First-principles data

We ran the RPA on two polymorphs (on r²SCAN's orbitals) on B1 scandium monosulphide and found that its RPA energy relative to the other polymorph is 10 meV per atom.
When Al2GeO5 (Pnnm) is calculated with the RPA on two polymorphs (on r²SCAN's orbitals), the RPA energy relative to the other polymorph is 21 meV per atom.